DFT results

formula  space group  method  mean atomic volume [A^3/atom]
Ba3AuSi2  P21/c, No. 14  r2SCAN meta-GGA  33.1